First-principles data

## YMn4Al8 (I4/mmm), neutral vacancy on the manganese sublattice (V_Mn), 26-atom simulation cell, with respect to the elemental phases
hybrid DFT (HSE06) results
remark: doubtful: it includes the strain energy of another functional's geometry
defect formation enthalpy ΔHf: 0.43 eV

## Hf4TaSe10 (P-3m1), hafnium-site bismuth (Bi_Hf) (site 1 of 2), 25% Bi doping
HSE06+D3(BJ) results
density of states N(E) averaged over approximately EF ± 0.4 eV: 0.217 states/eV per atom

## ZrNbNiP (P2_1/m), neutral vacancy on the zirconium sublattice (V_Zr), 32-atom simulation cell, with respect to the elemental phases
r2SCAN+rVV10 results
remark: doubtful: it includes the strain energy of another functional's geometry
defect formation enthalpy ΔHf: 4.40 eV

## MgY2Ag (P4/mmm), (110)-oriented surface, 7.8 Å thick layer
hybrid DFT (HSE06) results
density of states N(E) averaged over approximately EF ± 0.2 eV: 0.957 states/eV per atom

## BaIrNiZn (R3m), Mg substituting for Zn, 1 in 8
DFT (r2SCAN) results
cell length a: 4.287 angstrom
lattice parameter c: 16.57 angstrom
mean dopant–neighbour distance over the 6 closest atoms: 2.590 angstrom
atomic volume change ΔΩ/Ω0: 0.668 %

## CaPt3Al2 (P6/mmm)
OFR2 results
remark: doubtful: it includes the strain energy of another functional's geometry
formation energy: -1.04 eV atom⁻¹

## Mo2Ru5 (R-3m)
v2-sregTM results
density of states N(E) averaged over approximately EF ± 0.4 eV: 1.134 states/eV per atom

## Mg2Rh3In (P4/mmm), (101)-oriented surface, 11.9 Å thick layer
rev-vdW-DF2 results
density of states N(E) averaged over approximately EF ± 0.2 eV: 0.577 states/eV per atom

## Ca2ScOsO6 (P21/c), (010) surface, 5.6 Å film
MACE-MPA-0+D3(BJ) (machine-learned potential) results
remark: not the ground state
surface energy γ: 1.68 J m⁻²

## Ca2VMnO7 (Cm), neutral vacancy on the oxygen sublattice (v_O) (site 3 of 5), 33-atom simulation cell
DFT (r2SCAN) results
cell spin magnetic moment: 8 μB
largest local spin magnetic moment μ_spin: 2.364 μB

## Ca2ScAg3 (P4/mmm), silver-site indium (In_Ag) (14-fold site), on 1 of 12 sublattice sites
HISS results
density of states N(E) averaged over approximately EF ± 0.4 eV: 0.573 states/eV per atom

## alpha-As2Te3, arsenic-site beryllium (Be_As) (6-fold site), on 1 of 12 sublattice sites
r2SCAN+rVV10 results
cell length a: 14.75 angstrom
b: 3.940 angstrom
lattice parameter c: 10.04 angstrom
mean dopant–neighbour distance over the 6 closest atoms: 2.794 angstrom
atomic volume change ΔΩ/Ω0: -0.844 %

## VSnPt2Se8 (C2/m), ultrathin sheet, 1-layer slab
rVV10 results
mean nearest-neighbor separation: 2.571 angstrom
distance between the outermost atomic planes: 2.989 angstrom
cell length a: 7.539 angstrom
b: 12.91 angstrom

## delafossite CuInO2 (R-3m), Ir substituting for In, 1 in 7
DFT-LDA results
calculated maximum gap around the Fermi energy: 0.238 eV
calculated HOMO-LUMO energy gap ΔEHL: 0.238 eV

## Ir2CoZn (P4mm), (110)-oriented surface, 7.6 Å thick layer
hybrid DFT (HSE06) results
calculated energy band gap: 0.00 eV

## CoPdP (P4/nmm), (100)-oriented surface, 3.6 Å thick layer
optB88-vdW results
remark: doubtful: it includes the strain energy of another functional's geometry
surface energy γ: 1.87 J m⁻²